Computed values

the second transition state in the aqueous cleavage of the In-Sb bond of In(OH)2(H2O)-SbH2 (a cluster model of InSb) by HBr (3 further explicit waters, etchant at 1 mol/L, its parts already together, a path on which the metal first binds the new group; at this point: H transfer) was studied in ωB97M-V/SMD//B3LYP-D4, where its WBI(In–Sb_leaving) equals 0.79, its intrinsic atomic orbital partial charge on the central indium atom equals 1.16 e and its leaving Sb atom charge (IAO) equals 0.41 e.